With DFT (PBE), we obtain for tin lead silicide (SnPb5Si2) (P3m1, no. 156) (external pressure of 6 GPa) a density of states within about 0.2 eV of the Fermi level of 0.233 states/eV per atom. Calculations on P2O3 (Pccn, no. 56) with HSE03 yield a computed smallest direct gap of 2.963 eV. Calculations on PbGeO2 (P4/nmm, no. 129) with rVV10 yield a density of 7.231 g/cm³, a mean distance to the nearest neighbour of 2.239 Å, a lattice constant a of 3.868 Å, a lattice constant c of 9.573 Å and a mean distance from the Pb site to its 4 nearest neighbours of 2.317 Å. With r2SCAN+rVV10, we obtain for GeSi2 (Cm) a computed smallest direct gap of 0.833 eV. Calculations on tantalum tungsten carbide (TaWC2) (P4/mmm, no. 123) with DFT (r2SCAN) yield a lowest optical phonon at the zone centre (negative if imaginary) of 112.3 cm⁻¹. With DFT (PBEsol), we obtain for MgCdSn2O6 (R3) (at 10 GPa) a change in volume of -6.084 %. Calculations on aluminum indium phosphide (Al3InP4) (Amm2, no. 38) (+1.5% strain applied along the [100] axis) with GFN1-xTB (tight binding) yield an energy relative to the unstrained cell of 1.360 meV/atom and a uniaxial stress, positive in tension of 1.253 GPa. With DFT (PBE), we obtain for LaGdO2S (P3m1) a volume of 18.6 Å³ per atom. Calculations on Sn2GeSi (R3m, no. 160) with WC (remark: doubtful: it includes the strain energy of another functional's geometry) yield an energy of formation of 0.07 eV per atom. With MACE-MPA-0 (machine-learned potential), we obtain for ZnSiO3 (R32, no. 155) an elastic constant C44 of 78.84 GPa, a Poisson's ratio (Hill average) of 0.332, a longitudinal speed of sound in a polycrystal of 7.758 km/s, a transverse speed of sound in a polycrystal of 3.894 km/s and an elastic Debye temperature of 621.0 K. Calculations on magnesium titanium tin oxide (Mg2TiSn3O10) (Cm, no. 8) (under biaxial strain of +0.75% in the (001) plane) with rigid-ion Morse (force field) yield an energy relative to the unstrained cell of 1.457 meV/atom and a mean in-plane stress, positive in tension of 2.442 GPa. With DFT (PBE), we obtain for a sheet of SnGePCl an electron affinity of 4.36 eV. With PBE+U, we obtain for EuAu2Al2 (P4/nmm) a volume of 21.3 Å³ per atom. With hybrid DFT (HSE06), we obtain for lead tin titanium sulfide (Pb2SnTiS6) (Amm2, no. 38) a computed band gap of 1.90 eV. Calculations on copper gallium aluminum selenide (Cu2GaAlSe4) (I-4, no. 82) with DFT (PBEsol) yield a volume of 21.4 Å³ per atom. Calculations on GeSiO4 (P-421m, no. 113) (external pressure of 2.5 GPa) with PBE0@PBE yield a computed smallest direct gap of 5.993 eV.